DFT results

ZnGa₂O₄(100) (Fd-3m) on Mo₂N(001) (I4₁/amd) / r2SCAN+rVV10 (remark: this method missed its lab check) / normal component of the film's electronic dielectric tensor: 3.87
ZrO₂(101) (P4₂/nmc) on Pd(111) (Fm-3m) / r2SCAN+rVV10 (remark: this method missed its lab check) / normal component of the film's electronic dielectric tensor: 5.12
BN(110) (F-43m) on Mo(110) (Im-3m) / r2SCAN+rVV10 (remark: this method missed its lab check) / normal component of the film's electronic dielectric tensor: 4.48
P4/nmm LaOBr(001) on Pm-3m FeCo(110) / r2SCAN+rVV10 (remark: this method missed its lab check) / normal component of the film's electronic dielectric tensor: 4.27
R-3c Al2O3(01-12) on Fm-3m NbN(100) / r2SCAN+rVV10 (remark: this method missed its lab check) / normal component of the film's electronic dielectric tensor: 3.11
LaOF(100) (P4/nmm) on Ta(110) (Im-3m) / r2SCAN+rVV10 (remark: this method missed its lab check) / normal component of the film's electronic dielectric tensor: 3.55
HfO₂(010) (Pbca) on ZrN(100) (Fm-3m) / r2SCAN+rVV10 (remark: this method missed its lab check) / normal component of the film's electronic dielectric tensor: 4.88
YScO₃(110) (Pnma) on 1L-MoS₂ / r2SCAN+rVV10 (remark: this method missed its lab check) / normal component of the film's electronic dielectric tensor: 4.36